Simulation summary

Calculations on monoclinic Y3Ni2Sn4 (C2/m) with DFT (r2SCAN) yield a states at the Fermi level per eV per atom of its element (Y 4d) of 0.51, a states at the Fermi level per eV per atom of its element (Ni 3d) of 0.54, a states at the Fermi level per eV per atom of its element (Sn 5s) of 0.014 and a states at the Fermi level per eV per atom of its element (Sn 5p) of 0.30.